isolated slab with 6 metal-atom layers built from bulk P21/c Hf0.5Zr0.5O2 in the (-111) orientation, 2 H2O adsorbed on each side of the slab per 44 Å² cell, alternating Hf and Zr cation planes by r2SCAN+rVV10 (remark: not checked against measurements; sensitive to the arrangement of H) -> mean d(M–O_3c) on the lower-E_vac face 2.13 Å, average Bader charge of O bonded to 3 cations at the surface with the lower vacuum level -1.32 e, mean d(M–O_4c) on the lower-E_vac face 2.18 Å, average Bader charge of O bonded to 4 cations at the surface with the lower vacuum level -1.36 e, average bond length of 1-fold cation-coordinated OH at the termination with the lower vacuum level 2.10 Å, average Bader charge q(OH) at sites with 1 nearest-neighbour cation on the face of lower vacuum level -0.70 e